| Crystal | Symmetry | Functional | Result |
|---|---|---|---|
| Sn2ZrHfSe8 | C2 | PBEsol | average distance d_avg from Zr to the 4 nearest atoms 2.534 Å; average distance d_avg from Hf to the 4 nearest atoms 2.517 Å |
| HfZr2Si3N8 | P1 | PBEsol | average distance d_avg from Zr to the 4 nearest atoms 2.100 Å |
| zirconium silicate | C2 | PBE | average distance d_avg from Zr to the 4 nearest atoms 1.950 Å |
| ZrTiSi2N4O2 | P1 | PBEsol | average distance d_avg from Zr to the 4 nearest atoms 2.063 Å |
| ZrHf2Si3N8 | P1 | PBEsol | average distance d_avg from Zr to the 4 nearest atoms 2.098 Å |
| HfZr2Ti3H6 | Pm | PBE | average distance d_avg from Zr to the 4 nearest atoms 2.022 Å; average distance d_avg from Hf to the 4 nearest atoms 1.991 Å |